Computed values

crystal; space group; case; theory; remark; result
a-InGaZnO4 at a low density of 5.53 g/cm³; -; "Ga atom (bonded to 4 O; 3.88 Å from the defect) at an O vacancy holding two H (charge 0; as two H on metals; the missing O was bonded to 1 In, 1 Ga and 1 Zn; nearest metals Zn at 2.6 Å, In at 2.6 Å, Ga at 2.7 Å, Zn at 2.9 Å and Zn at 3.2 Å)"; HSE06 on r²SCAN geometries; "such values missed their lab check; a learned potential made the glass; the sign means little, as η is near 1"; ⁷¹Ga QCC (C_Q) -17.7 MHz
OH/H-terminated Si(100)-(2×1) (one of each per dimer, all OH on the same side of the dimer row); -; reacted ZrCp(NMe2)3 (turned into C11H24N3Zr (with H from the slab, on O)), surface coverage 0.85 nm⁻²; r²SCAN on r²SCAN+rVV10 geometries; other products may be lower; adsorption-induced vacuum level shift ΔE_vac (relative to the surface without adsorbate) -0.76 eV
non-crystalline Si3N4 with 4.3 surface NH2 and 4.3 surface NH per square nanometer; -; "HfCl4 adsorbed on a full inhibitor layer of CF3COOH (bound by CF3COOH + NH2* → C2O2F3* + NH3; 3.4 per nm²), less one molecule per cell,, in-plane cell area 1.16 nm²"; transition-state theory on ωB97M-V//r²SCAN+rVV10; "not checked against measurements; one patch of a glass that a learned potential made; the slab has a lower form; with estimated vibrations"; "k_B T² d ln k_des/dT for molecular desorption at 250 °C 1.21 eV; log10 of the molecular desorption rate constant in s⁻¹ at 150 °C 3.9; log10 of the molecular desorption rate constant in s⁻¹ at 250 °C 6.6; log10 of the molecular desorption rate constant in s⁻¹ at 350 °C 8.5"
amorphous indium gallium zinc oxide with an atomic ratio of In:Ga:Zn = 1:2:1; -; O atom (neighbours Ga at 1.85 Å (which has 4 O), Ga at 1.96 Å (5 O), Zn at 2.08 Å (5 O), In at 2.19 Å (5 O)), no defects, quench #2; r²SCAN ΔSCF; "not checked against measurements; a learned potential made the glass"; O 1s core-level binding energy shift relative to the O average in the defect-free film 0.32 eV
gas-phase dissociation n-C4F9 → CF3CF2CF2CF + F; -; parent molecule: nonafluorobutyl radical; ωB97M-V//ωB97X-D3(BJ); not checked against measurements; BDE at 0 K 4.69 eV
aqueous cleavage of the B-O bond of B(OH)2-OPO(OH)2 (a cluster model of borophosphosilicate glass) by water (helped by H3PO4); -; 1 M etchant, 3 more waters treated explicitly, associative channel; ωB97M-V/C-PCM//B3LYP-D4; this method missed its lab check; "ΔG(separated reactants → reactant complex) at 25 °C 3.4 kJ mol⁻¹; G(TS1) − G(separated reactants) for B–O formation at 25 °C 18.0 kJ mol⁻¹; G_rel of the 1st intermediate (adduct, T = 25 °C, referenced to separated reactants) -12.3 kJ mol⁻¹; Gibbs free energy of the second intermediate (adduct) relative to the separated reactants at 25 °C 1.2 kJ mol⁻¹; ΔG(TS3, B–O cleavage) vs. separated reactants at 25 °C 29.9 kJ mol⁻¹; Gibbs energy ΔG of the post-reactive complex relative to the reactants at infinite separation (25 °C) -26.8 kJ mol⁻¹"
wurtzite ZnO; -; pair made of O-site F and Zn-site Cu, charge 0, atom: Zn with 3 O at 1.93 to 1.94 Å and 1 F at 2.08 Å, 2.1 Å from the defect; PBEsol ΔSCF on r²SCAN geometries; such values missed their lab check, which had only other elements; Zn 2p binding energy shift with respect to the pristine bulk 0.42 eV
(110)Si/SiO2 structure; -; "O atom (bonded to 2 Si at 1.59 to 1.72 Å with an angle of 131°; 2.3 Å from the defect's centre; 1.2 Å into the amorphous SiO2 from the interface) at interstitial H (charge -1; 0.1 Å into the Si from the interface) in a stack"; r²SCAN ΔSCF on HSE06 geometries; "atoms' shifts narrowly missed their lab check; one small model of the interface"; O 1s chemical shift from the average binding energy in the bulk-like region of the amorphous SiO2 in the absence of the defect -2.28 eV
TiN(111), with a full layer of O in the places of the next N, and H on one O in three versus methylated amorphous SiO2 (a model of SiOCH), with 2.8 Si-CH3 and 1.4 OH per nm²; -; "initial uptake of bis(ethylcyclopentadienyl)ruthenium after the inhibitor butylphosphonic acid (100 Pa; a layer with a one-molecule gap in each cell wherever it stays, which leaves SiOCH with none), precursor pressure at the surface 10 Pa"; transition-state theory on rev-vdW-DF2//r²SCAN+rVV10 (no better than guessing on published processes); "this method missed its lab check on sticking probabilities; first steps on ideal surfaces, not a film's selectivity; one patch of a glass that a learned potential made; the limits are for a further step that takes 1 s or no time; the slab may have a lower form; this approach missed its lab check on selectivity; uptake on SiOCH may be too high; uptake on oxidised TiN is rough"; "log₁₀ of uptake rate on oxidized TiN over SiOCH (lower limit, 150 °C) 1.0; upper estimate of the log10 relative uptake rate, surface-oxidized TiN versus SiOCH, at 150 °C 4"
reaction Ti(CH3)2Cp2(g) + Si2H6(g) → TiSi2(s) + 2 CpH(g) + C2H4(g) + 3 H2(g); -; -; optB88-vdW//rev-vdW-DF2; this method missed its lab check, putting depositions too far uphill; "ΔE_el for the reaction 1.16 eV; reaction free energy at 200 °C with each gas at 1 bar -1.44 eV; reaction free energy at 300 °C with each gas at 1 bar -1.94 eV; reaction free energy at 400 °C with each gas at 1 bar -2.43 eV"
aqueous cleavage of the Si-Si bond of Si(BH3⁻)(SiH3)(OH)-SiH3 (a cluster model of silicon with boron) by water; -; +3 explicit H2O, pure H2O, direct, no adduct; ωB97M-V/SMD//B3LYP-D4; this method missed its lab check; "reactant complex (RC) electronic energy relative to infinitely separated reactants -31.7 kJ mol⁻¹; electronic energy of the first transition state relative to the separated reactants (Si-O forms and Si-Si breaks) 64.0 kJ/mol; ΔE_elec of the intermediate (bond ruptured, new substituent on the central atom) relative to infinitely separated reactants 48.4 kJ mol⁻¹; electronic energy ΔE of the second TS (transfer of 2 H) measured from the separated reactants 51.7 kJ mol⁻¹; electronic energy of the product complex relative to the isolated reactants -111.7 kJ mol⁻¹"
C40 NbSi2; P6_222; -; r²SCAN; not checked against measurements; "Nb p-orbital share of the PDOS at E_F 1 %; Nb d-state weight in the summed PDOS at E_F 72 %; Si-s fraction of the projected DOS at the Fermi energy 2 %; Si p-orbital share of the PDOS at E_F 21 %; Si d-state weight in the summed PDOS at E_F 3 %"
adsorbate-free Ru (0001) facet; -; "F atom (in F5W; bonded to W, and to Ru of the surface; F-W 1.97 Å, F-surface Ru 2.21 Å; one of 2 alike) of the adsorbed product of the step WF6 → WF5* + F*, surface coverage 0.99 nm⁻²"; PBEsol ΔSCF on r²SCAN+rVV10 geometries; "its lab check passed, but had no case like this; the product may have lower forms"; BE(F 1s) relative to the Fermi edge with single-line experimental calibration 684.49 eV
gaseous CrI⁻; -; septet, anion of: chromium monoiodide; B2GP-PLYP-D3(BJ)//ωB97X-D3(BJ); "the quintet is spin-contaminated, so the true gap may differ much; a ground state's spin is unsure"; septet → quintet electronic energy change ΔE_el 0.29 eV
Pb_In defect in a free-standing InSe monolayer; -; -; HSE; "a lower bound, as the guest's own compounds aren't counted; not checked against measurements"; "formation energy of the neutral defect under In-rich conditions, with μ_Pb referenced to fcc Pb 1.45 eV; formation energy of the neutral defect under Se-rich conditions, with μ_Pb referenced to fcc Pb 0.16 eV"
LaAg2Si2; I4/mmm; r2SCAN structure; LAK; -; "Sharvin conductance per unit area through the (001) plane 0.350 ×10¹⁵ S/m²; Sharvin conductance per unit area through the (100) plane 0.349 ×10¹⁵ S/m²; Sharvin conductance per unit area through the (110) plane 0.337 ×10¹⁵ S/m²; Sharvin conductance per unit area through the (101) plane 0.356 ×10¹⁵ S/m²; Sharvin conductance per unit area through the (111) plane 0.347 ×10¹⁵ S/m²"
amorphous indium gallium zinc oxide with an atomic ratio of In:Ga:Zn = 10:1:1; -; "O atom (bonded to 4 In; 3.42 Å from the defect) at an O vacancy holding two H (charge 0; as two H on metals; the missing O was bonded to 3 In and 1 Zn; nearest metals In at 2.1 Å, In at 2.2 Å, Zn at 2.3 Å, In at 3.1 Å and In at 3.2 Å)"; LAK on r²SCAN geometries; "such values missed their lab check; a learned potential made the glass"; ¹⁷O NMR quadrupolar coupling parameter C_Q -1.97 MHz
Al; Fm-3m; cleavage along a (111) plane doped with Ag at Al sites, 3.63 Ag atoms/nm² (1 per 4 primitive in-plane cells), charge-neutral supercell, cleavage plane between atomic layers 2.30 Å apart, Ag in the crystal prior to cleavage; r²SCAN; -; "QTAIM atomic charge q(Ag) -1.19 e; nearest Ag–Al separation 2.82 Å; length increase ΔL perpendicular to the sheet 0.04 Å"
bare (111) face of copper; -; "reaction Hf(NMe2)4 → Hf(NMe2)3* + NMe2* (Hf(NMe2)4 = tetrakis(dimethylamido)hafnium) at a full inhibitor layer of methanethiol (bound by MeSH → CH3S* + ½ H2; 6.1 per nm²), less one molecule per cell,, 1.48 nm² supercell, gas pressure 10 Pa"; transition-state theory on r²SCAN+rVV10; "not checked against measurements; the inhibitors move aside, over an unknown barrier; the product can fall back, so it assumes a further step that takes 1 s; with estimated vibrations"; "lg(r_net / s⁻¹) per site, competing pathways excluded, T = 150 °C -15.6; lg(r_net / s⁻¹) per site, competing pathways excluded, T = 250 °C -16.2; lg(r_net / s⁻¹) per site, competing pathways excluded, T = 350 °C -16.5"
ordinary Al–O bond in the vicinity of the interface of amorphous Al2O3 on amorphous InGaZnO4; -; 0.3 Å into the amorphous InGaZnO4 from interface 1, total charge 0, reaction: among the atoms of Al-O + HF, a step that breaks In-O, In-O, In-O, In-O, In-O, O-Al and O-H and forms In-F, In-O, In-O, In-O, In-O, O-Al and O-H; r²SCAN+rVV10; "one path at one site in one model; a more direct path may be much lower; may include a change elsewhere in the stack; not checked against measurements"; transition-state energy relative to the isolated neutral site and gas-phase HF 0.71 eV
TiCl3 on Al-terminated gamma-TiAl(110); -; -; r²SCAN+rVV10//rev-vdW-DF2; "the same calculation in rev-vdW-DF2 missed its lab check; the energy of spin polarization is rev-vdW-DF2's; the slab's lower magnetic state isn't used"; "adsorption energy ΔE_ads (exothermic negative) -2.72 eV; formation energy referenced to solid Ti and gas-phase HCl and H2 -5.76 eV"
wurtzite GaN; P63mc; P on Ga's site, in its lowest form at each charge; HSE; not checked against measurements; "minimum principal component of the elastic dipole tensor, charge state +2, Fermi level at the valence band maximum (positive for expansion) -9.6 eV; intermediate principal value of the elastic dipole tensor (positive = expansive) for charge state +2, Fermi level at the VBM -4.8 eV; P_1 in the +2 charge state for E_F = E_v (elastic dipole principal values ordered P_1 ≥ P_2 ≥ P_3, positive for dilatation of the crystal) -4.8 eV"
hydroxyl-covered monoclinic HfO2(-111) with OH densities of 2.3 nm⁻² (terminal) and 2.3 nm⁻² (bridging); -; "C atom (in C8H25N4Sn; bonded to 3 H and N; one of 8 alike) of reacted Sn(NMe2)4 (turned into C8H25N4Sn (with H from the slab, on Hf and O)), surface coverage 0.76 nm⁻²"; HSE06 ΔSCF on r²SCAN+rVV10 geometries; "not checked against measurements; other products may be lower"; ΔBE(C 1s) relative to C bound to 3 H and N in TDMASn vapor -0.36 eV
Pt2 cluster adsorbed on clean ZrN(100); -; lowest-energy geometry found, no chemical reaction with the support; r²SCAN+rVV10; this method missed its lab check; "island binding energy per atom with respect to well-separated adatoms (> 0 if bound) 0.12 eV; reaction energy for cluster(N) → cluster(N−1) + isolated adatom, all adsorbed 0.24 eV; energy per atom relative to the bulk metal 0.68 eV; cohesive energy per atom of the adsorbed cluster, including its bonding to the surface, vs. free atoms (positive = bound) 5.43 eV"
t-phase (P42/nmc) Hf0.5Zr0.5O2 with Y dopants on 6.25% of cation sites and both compensating (1.56%) and uncompensated (3.12%) vacancies on the O sublattice; -; fully relaxed Hf15Zr15Y2O61 supercell, one special quasi-random structure; HSE; not checked against measurements; "shortest cell edge in the pseudocubic setting 5.082 Å; b_pc (a_pc ≤ b_pc ≤ c_pc) 5.084 Å; max(a_pc, b_pc, c_pc) 5.167 Å"
bare (110) face of molybdenum; -; "Mo(CO)6 adsorbed on a full inhibitor layer of butylamine (bound by BuNH2 → C4H10N* + ½ H2; 5.9 per nm²), in-plane cell area 1.54 nm²"; transition-state theory on optB88-vdW//r²SCAN+rVV10; "not checked against measurements; with estimated vibrations"; "log10 of the molecular desorption rate constant in s⁻¹ at 150 °C 11.8; log10 of the molecular desorption rate constant in s⁻¹ at 250 °C 12.7"
amorphous In-Ga-Zn oxide (In:Ga:Zn = 2:1:2); -; Zn atom (bonded to 4 O at 1.93 to 2.04 Å), defect-free, quenched sample 2; HSE06 on r²SCAN geometries; "such values missed their lab check; a learned potential made the glass"; ⁶⁷Zn quadrupolar coupling constant C_Q 15.4 MHz
amorphous In-Ga-Zn oxide (In:Ga:Zn = 4:1:1); -; In atom (bonded to 6 O at 2.13 to 2.26 Å), defect-free, quenched sample 1; HSE06 on r²SCAN geometries; "such values missed their lab check, which had only other elements; a learned potential made the glass"; C_Q (e²qQ/h) of ¹¹⁵In -172 MHz
HfZrO4; Pc; S on O's site, polar orthorhombic phase, Hf and Zr in alternate (001) planes, charge +2, on the O site with 2 Hf at 2.04 to 2.13 Å and 1 Zr at 2.17 Å, atom: Hf with 6 O at 1.97 to 2.20 Å and 1 S at 2.45 Å, 2.4 Å from the defect; HSE06 ΔSCF on r²SCAN geometries; "such values missed their lab check, which had only other elements; the frozen core may make Hf's shifts 10 to 20% too large"; Hf 4f binding energy shift with respect to the pristine bulk 0.12 eV
third transition state in the aqueous cleavage of the Hf-O bond of Hf(OH)3-OHf(OH)3 (a cluster model of HfO2) by NH2OH (by its O); -; "3 further explicit waters, etchant at 1 mol/L, a path on which the metal first binds the new group; at this point: Hf-O breaks"; ωB97M-V/SMD//B3LYP-D4; -; "bond order (Wiberg) of the Hf–O linkage to the departing fragment 0.06; IAO charge on the central Hf atom 1.76 e; leaving-oxygen IAO charge -0.85 e"
RuAl; Pm-3m; freestanding 0.78-nm-thick (111)-oriented thin film, 9 atomic layers thick, Al-terminated top and bottom, top side covered with 6.5 ordered N adatoms per nm², current in the [10-1] direction at 300 K, site-projected within atomic spheres; r²SCAN; the adsorbed layer is unstable against desorbing as molecules; "fraction of the ballistic conductance carried by layer 6 from the top (Ru) 14.9 %; fraction of the ballistic conductance carried by layer 7 from the top (Al) 1.3 %; fraction of the ballistic conductance carried by layer 8 from the top (Ru) 37.0 %; fraction of the ballistic conductance carried by layer 9 from the top (Al) 4.5 %"
O vacancy near the SiO2/Si0.75Ge0.25(001) interface, with Si0.75Ge0.25 strained to Si; -; 0.2 Å into the Si0.75Ge0.25 from interface 2, site bonded to 2 Si; r²SCAN; "one site in one model; shallow levels aren't counted"; charge state with the lowest formation energy at every Fermi level in the Si0.75Ge0.25 gap 0.00 e